First-principles data

Calculations on Pb2LiO2Cl (space group Cm, monoclinic) with LDA yield a net magnetization of 0.00 Bohr magnetons per atom.

Calculations on Dion–Jacobson perovskite Nb3Sr2RbO10 with HSE06 yield a net magnetization of 0.00 Bohr magnetons per atom.

Calculations on VN (space group P6_3/mmc, hexagonal) with r2SCAN yield a net magnetization of 0.00 Bohr magnetons per atom.

Calculations on CuBiSeCl2 (space group Cmcm, orthorhombic) with r2SCAN+rVV10 yield a net magnetization of 0.00 Bohr magnetons per atom.

With PBE, we obtain for Li4CuAlS4 (space group P21/m) a net magnetization of 0.00 Bohr magnetons per atom.

Calculations on KMn2O4B (space group C2, monoclinic) with r2SCAN+U yield a net magnetization of 0.00 Bohr magnetons per atom.

With r2SCAN, we obtain for TlZr2Mg (space group Fm-3m, cubic) a net magnetization of 0.00 Bohr magnetons per atom.

With PBE, we obtain for BeGa2Se4 (space group I-4) a net magnetization of 0.00 Bohr magnetons per atom.

Calculations on K2GeO2F2 (space group I4/mmm) with r2SCAN+rVV10 yield a net magnetization of 0.00 Bohr magnetons per atom.

Calculations on TiNdLiO4 (space group P4/nmm, tetragonal) with HSE06 (remark: 4f moments left out) yield a net magnetization of 0.00 Bohr magnetons per atom.

With PBE, we obtain for Li5IO6 (space group C2/m, monoclinic) a net magnetization of 0.00 Bohr magnetons per atom.

With r2SCAN, we obtain for Sn4Sr3O5Se6 (space group Cm, monoclinic) a net magnetization of 0.00 Bohr magnetons per atom.

Calculations on Mg4Mn2TiO8 (space group I4/mmm) with r2SCAN+U yield a net magnetization of 0.00 Bohr magnetons per atom.

Calculations on BiAuO2 (space group C2/c) with r2SCAN yield a net magnetization of 0.00 Bohr magnetons per atom.

Calculations on CrKTe2 (space group P-3m1, trigonal) with PBE yield a net magnetization of 0.00 Bohr magnetons per atom.

With r2SCAN, we obtain for Cs2PtC2 (space group P-3m1) a net magnetization of 0.00 Bohr magnetons per atom.

Calculations on Fe4KRbO8 (space group R3, rhombohedral) with r2SCAN yield a net magnetization of 0.14 Bohr magnetons per atom.

With PBE, we obtain for Sn3Se4 (space group Pbam, orthorhombic) a net magnetization of 0.00 Bohr magnetons per atom.

Calculations on Ag2KSbS4 (space group I222, orthorhombic) with r2SCAN+rVV10 yield a net magnetization of 0.00 Bohr magnetons per atom.

With r2SCANh, we obtain for ReP2O7 (space group R-3, rhombohedral) a net magnetization of 0.00 Bohr magnetons per atom.

With r2SCAN+rVV10, we obtain for AgLiO2 (space group Imm2, orthorhombic) a net magnetization of 0.00 Bohr magnetons per atom.

With r2SCAN, we obtain for AgKF6 (space group R-3m, rhombohedral) a net magnetization of 0.00 Bohr magnetons per atom.

Calculations on Cs5SeI3 (space group P4/mmm) with r2SCAN+rVV10 yield a net magnetization of 0.00 Bohr magnetons per atom.

With r2SCAN+U, we obtain for ReTiSr2O6 (space group I4/m, tetragonal) a net magnetization of 0.00 Bohr magnetons per atom.

With r2SCAN+D4, we obtain for PH4Cl3 (space group P-1, triclinic) a net magnetization of 0.00 Bohr magnetons per atom.

With r2SCAN, we obtain for Cd3La2As4 (space group P3m1, trigonal) a net magnetization of 0.00 Bohr magnetons per atom.

With r2SCAN, we obtain for Al2CoO4 spinel a net magnetization of 0.00 Bohr magnetons per atom.

Calculations on GaMnBi2O6 (space group Cm, monoclinic) with r2SCAN+U+rVV10 (remark: the magnetic order is undecided) yield a net magnetization of 0.40 Bohr magnetons per atom.

Calculations on Bi2AgNaS4 (space group Imma, orthorhombic) with r2SCAN yield a net magnetization of 0.00 Bohr magnetons per atom.

With PBE, we obtain for cubic antiperovskite PbCa3N a net magnetization of 0.00 Bohr magnetons per atom.

Calculations on SnMgAg4Te4 (space group P4mm, tetragonal) with HSEsol yield a net magnetization of 0.00 Bohr magnetons per atom.

With r2SCAN, we obtain for OsNd2NaO6 (space group P2_1/c, monoclinic) (remark: 4f moments left out) a net magnetization of 0.00 Bohr magnetons per atom.